{"compound": "tetragonal PbTiO3", "space_group": "P4mm", "system": "+1% biaxial strain in the (110) plane", "method": "r2SCAN", "energy relative to the unstrained cell [meV/atom]": 1.545, "mean in-plane stress, positive in tension [GPa]": 1.838}
{"compound": "cubic Nb₃Sn", "system": "+1.6% uniaxial strain along [001], other dimensions held", "method": "MACE-MPA-0 (machine-learned potential)", "energy relative to the unstrained cell [meV/atom]": 3.364, "uniaxial stress, positive in tension [GPa]": 3.492}
{"compound": "Al₃As₃InSb", "space_group": "P3m1, trigonal", "system": "+3% biaxial strain in the (10-10) plane, other dimensions held", "method": "r2SCAN", "energy relative to the unstrained cell [meV/atom]": 21.47, "mean in-plane stress, positive in tension [GPa]": 4.163}
{"compound": "Cd₂GeP₄Sn", "space_group": "I4̄, tetragonal", "system": "+1.2% biaxial strain in the (100) plane", "method": "MACE-MPA-0+D3(BJ) (machine-learned potential)", "energy relative to the unstrained cell [meV/atom]": 1.403, "mean in-plane stress, positive in tension [GPa]": 0.782}
{"compound": "F₆GaNb", "space_group": "P312, trigonal", "system": "+1.6% biaxial strain in the (0001) plane, other dimensions held", "method": "SevenNet-0 (machine-learned potential)", "remark": "doubtful: it relaxed to a cell whose proportions differ from the given one's by over 8%", "energy relative to the unstrained cell [meV/atom]": 0.406, "mean in-plane stress, positive in tension [GPa]": 0.217}
{"compound": "AsNiSc", "space_group": "F4̄3m, cubic", "system": "-1% biaxial strain in the (001) plane", "method": "r2SCAN", "energy relative to the unstrained cell [meV/atom]": 2.685, "mean in-plane stress, positive in tension [GPa]": -2.510}
{"compound": "HRbS", "space_group": "Cmcm, orthorhombic", "system": "+2% biaxial strain in the (001) plane", "method": "r²SCAN+D3(BJ)", "energy relative to the unstrained cell [meV/atom]": 1.422, "mean in-plane stress, positive in tension [GPa]": 0.443}
{"compound": "CSi", "space_group": "P4₂/mnm, tetragonal", "system": "+1.6% biaxial strain in the (001) plane", "method": "PBEsol", "energy relative to the unstrained cell [meV/atom]": 7.552, "mean in-plane stress, positive in tension [GPa]": 7.145}
{"compound": "AcCsF₄", "space_group": "P4/mmm, tetragonal", "system": "+2% uniaxial strain along [001]", "method": "SevenNet-l3i5 (machine-learned potential)", "energy relative to the unstrained cell [meV/atom]": 1.554, "uniaxial stress, positive in tension [GPa]": 1.149}
{"compound": "GeLi₂RaSe₄", "space_group": "I4̄2m, tetragonal", "system": "+1.6% biaxial strain in the (001) plane", "method": "PET-MAD-S 1.6 (machine-learned potential)", "energy relative to the unstrained cell [meV/atom]": 2.105, "mean in-plane stress, positive in tension [GPa]": 0.824}
{"compound": "ferroelectric LiO₃Ta", "system": "+0.8% biaxial strain in the (10-10) plane", "method": "r2SCAN", "energy relative to the unstrained cell [meV/atom]": 1.277, "mean in-plane stress, positive in tension [GPa]": 2.406}
{"compound": "Cd₄HgSSe₄", "space_group": "R3m, rhombohedral", "system": "-0.8% biaxial strain in the (0001) plane", "method": "r2SCAN", "energy relative to the unstrained cell [meV/atom]": 0.983, "mean in-plane stress, positive in tension [GPa]": -0.698}
{"compound": "Ga₂In₂STe₃", "space_group": "P3m1, trigonal", "system": "-3% biaxial strain in the (0001) plane", "method": "r²SCAN+D3(BJ)", "energy relative to the unstrained cell [meV/atom]": 16.24, "mean in-plane stress, positive in tension [GPa]": -2.972}
{"compound": "Ti4Al3", "space_group": "P6/mmm", "system": "+4.5% shear strain between [1-100] and [0001]", "method": "EAM (force field)", "remark": "doubtful: it relaxed to a cell whose proportions differ from the given one's by over 8%", "energy relative to the unstrained cell [meV/atom]": 3.334, "shear stress [GPa]": 1.425}
{"compound": "Ga₂NP", "space_group": "R3m, rhombohedral", "system": "+3% biaxial strain in the (0001) plane", "method": "BEEF-vdW", "energy relative to the unstrained cell [meV/atom]": 17.26, "mean in-plane stress, positive in tension [GPa]": 5.466}
{"compound": "hexagonal close-packed Lu", "system": "+1% biaxial strain in the (11-20) plane", "method": "PET-OMat-S (machine-learned potential)", "energy relative to the unstrained cell [meV/atom]": 1.462, "mean in-plane stress, positive in tension [GPa]": 0.801}
{"compound": "CsFH₂Sr", "space_group": "P4/mmm, tetragonal", "system": "+3% biaxial strain in the (001) plane, other dimensions held", "method": "PBEsol", "energy relative to the unstrained cell [meV/atom]": 5.390, "mean in-plane stress, positive in tension [GPa]": 1.413}
{"compound": "Al2PBi", "space_group": "I-42d", "system": "+3% uniaxial strain along [001]", "method": "PBEsol", "energy relative to the unstrained cell [meV/atom]": 4.130, "uniaxial stress, positive in tension [GPa]": 1.808}
{"compound": "CdSe₄TeZn₄", "space_group": "R3m, rhombohedral", "system": "-1.6% biaxial strain in the (11-20) plane", "method": "Stillinger-Weber (force field)", "energy relative to the unstrained cell [meV/atom]": 4.617, "mean in-plane stress, positive in tension [GPa]": -1.891}
{"compound": "half-Heusler PtSbY", "system": "-2.25% uniaxial strain along [111]", "method": "PBEsol", "energy relative to the unstrained cell [meV/atom]": 5.703, "uniaxial stress, positive in tension [GPa]": -3.335}
{"compound": "BaO₁₈Pb₂V₆", "space_group": "C2, monoclinic", "system": "+3% shear strain between [001] and [010]", "method": "PBEsol", "energy relative to the unstrained cell [meV/atom]": 0.796, "shear stress [GPa]": 0.573}
{"compound": "CdS₃TeZn₃", "space_group": "P3m1, trigonal", "system": "+1.5% uniaxial strain along [1-100], other dimensions held", "method": "PET-MAD-S 1.6 (machine-learned potential)", "energy relative to the unstrained cell [meV/atom]": 1.463, "uniaxial stress, positive in tension [GPa]": 1.358}
{"compound": "BiIn₂SbSe₄", "space_group": "P2/m, monoclinic", "system": "+1.6% biaxial strain in the (001) plane", "method": "PBEsol", "energy relative to the unstrained cell [meV/atom]": 2.756, "mean in-plane stress, positive in tension [GPa]": 1.036}
{"compound": "Cl₂Se₂Th", "space_group": "C2/m, monoclinic", "system": "+3% biaxial strain in the (001) plane", "method": "MACE-MPA-0+D3(BJ) (machine-learned potential)", "energy relative to the unstrained cell [meV/atom]": 11.29, "mean in-plane stress, positive in tension [GPa]": 2.034}
{"compound": "γ-GaSe", "space_group": "R3m, rhombohedral", "system": "+1.5% shear strain between [11-20] and [1-100]", "method": "LDA", "energy relative to the unstrained cell [meV/atom]": 0.639, "shear stress [GPa]": 0.575}
{"compound": "Cu₂O₂Sr", "space_group": "I4₁/amd, tetragonal", "system": "-1.6% uniaxial strain along [110]", "method": "r²SCAN+D4", "energy relative to the unstrained cell [meV/atom]": 0.715, "uniaxial stress, positive in tension [GPa]": -0.997}
{"compound": "CuAu-ordered CuInS₂", "system": "+1% biaxial strain in the (001) plane, other dimensions held", "method": "r2SCAN", "energy relative to the unstrained cell [meV/atom]": 2.119, "mean in-plane stress, positive in tension [GPa]": 1.556}
{"compound": "Ga₂Na₂O₂SSe", "space_group": "Pm, monoclinic", "system": "-1% biaxial strain in the (001) plane", "method": "PBEsol", "energy relative to the unstrained cell [meV/atom]": 1.096, "mean in-plane stress, positive in tension [GPa]": -0.923}
{"compound": "MgPb₃S₅Sn", "space_group": "R3m, rhombohedral", "system": "-2.4% uniaxial strain along [0001]", "method": "PBEsol", "energy relative to the unstrained cell [meV/atom]": 2.565, "uniaxial stress, positive in tension [GPa]": -1.421}
{"compound": "Mg2ScTaO6", "space_group": "R3", "system": "-0.75% biaxial strain in the (0001) plane", "method": "r2SCAN", "energy relative to the unstrained cell [meV/atom]": 1.431, "mean in-plane stress, positive in tension [GPa]": -2.809}
{"compound": "ordered In₀.₂₅Al₀.₇₅N", "space_group": "R3m, rhombohedral", "system": "+3.6% biaxial strain in the (0001) plane", "method": "r2SCAN", "energy relative to the unstrained cell [meV/atom]": 36.37, "mean in-plane stress, positive in tension [GPa]": 13.29}
{"compound": "Cu₃GeLa₄", "space_group": "Pmm2, orthorhombic", "system": "+2.4% biaxial strain in the (001) plane, other dimensions held", "method": "PET-MAD-S 1.6 (machine-learned potential)", "energy relative to the unstrained cell [meV/atom]": 11.27, "mean in-plane stress, positive in tension [GPa]": 2.926}